{"formula": "rhombohedral Ba₂SrTeO₆", "sg": "R3̄, no. 148", "case": "antisite Ba on the Sr sublattice, in the growth that favours it most", "xc": "r²SCAN with HSE06 band edges", "remark": "further charges may be stable", "formation energy with Fermi level at valence band top (charge +1) [eV]": -0.38, "formation energy with Fermi level at valence band top (charge 0) [eV]": 0.43}
{"formula": "rhombohedral Sr₇Hf(BO₃)₆", "sg": "R3̄, no. 148", "case": "substitutional Al impurity at the Hf site, in the growth that favours it most", "xc": "r²SCAN with HSE06 band edges", "remark": "further charges may be stable", "formation energy with Fermi level at valence band top (charge 0) [eV]": 0.74, "formation energy with Fermi level at valence band top (charge -1) [eV]": 2.44}
{"formula": "Ni(CO3)(O2)", "sg": "P1", "xc": "hybrid DFT (HSE06)", "sizes of the largest moments within atomic spheres (Ni) [μB]": 1.66, "sizes of the largest moments within atomic spheres (O) [μB]": 0.61}
{"formula": "antiperovskite Mg₃BiN", "case": "Bi self-interstitial", "xc": "r²SCAN with HSE06 band edges", "remark": "further charges may be stable", "unpaired electrons (charge +3)": 0.00, "unpaired electrons (charge +1)": 0.00, "unpaired electrons (charge 0)": 1, "unpaired electrons (charge -1)": 0.00}
{"formula": "trigonal Ba₃Fe₂RuO₉", "sg": "P3̄m1, no. 164", "xc": "hybrid DFT (HSE06)", "theoretical band gap [eV]": 1.00}
{"formula": "monoclinic La₄OsPtBr₂", "sg": "P2/m, no. 10", "xc": "r²SCAN+rVV10", "field gradient Vzz (Os) [×10²¹ V/m²]": -16.2, "field gradient's asymmetry (Os)": 0.51, "quadrupole coupling size (Os) [MHz]": 336, "highest NQR line (Os) [MHz]": 175}
{"formula": "orthorhombic SrHgGeSe₄", "sg": "Ama2, no. 40", "xc": "r²SCAN+rVV10", "quadrupole coupling size (Hg) [MHz]": 210, "highest NQR line (Hg) [MHz]": 109}
{"formula": "rhombohedral CeOsP₂", "sg": "R3̄m, no. 166", "case": "Mössbauer hyperfine parameters of 189Os", "xc": "DFT (r2SCAN)", "quadrupole coupling (Os) [mm/s]": 5.70, "field gradient Vzz (Os) [×10²¹ V/m²]": 8.01, "field gradient's asymmetry (Os)": 0.00}